## rhombohedral NbMoS4 (niobium molybdenum sulfide) (R-3m), m/n superlattice, m = 1, n = 1
rev-vdW-DF2 results
average volume per atom: 18.6 Å^3/atom